film of cubic YB₁₂(100) on 4H SiC(11-20) / r2SCAN+rVV10 (remark: this method failed a lab check: work of separation) / W_sep: 3.88 J/m^2
film of tetragonal Ti₅Se₄(100) on cubic ZnSe(110) / r2SCAN+rVV10 (remark: this method failed a lab check: work of separation) / W_sep: 0.234 J/m^2
I-42d CuGaS2(101) on Fd-3m Si(110), fit 2 / r2SCAN+rVV10 / W_sep: 1.49 J/m^2 / minimum interfacial distance: 2.24 Å / interfacial dipole shift: -0.210 eV
film of tetragonal GeO₂(100) on cubic PbTe(100) / r2SCAN+rVV10 / W_sep: 0.404 J/m^2 / minimum interfacial distance: 2.84 Å / interfacial dipole shift: 0.557 eV
Fm-3m TaC(100) on Ia-3 In2O3(100) / r2SCAN+rVV10 (remark: this method failed a lab check: work of separation) / W_sep: 1.30 J/m^2
film of cubic NaCl(100) on monoclinic Ca₃WO₆(001) / r2SCAN+rVV10 / W_sep: 0.972 J/m^2 / minimum interfacial distance: 2.25 Å / interfacial dipole shift: 0.517 eV
film of cubic Cu(111) on cubic TiRu(111) / r2SCAN+rVV10 / W_sep: 3.68 J/m^2 / minimum interfacial distance: 2.44 Å / ΔΦ (Cu relative to TiRu): 0.722 eV
film of orthorhombic Cu₃Ge(001) on rhombohedral MgCN₂(01-12) / r2SCAN+rVV10 (remark: this method failed a lab check: work of separation) / W_sep: 0.659 J/m^2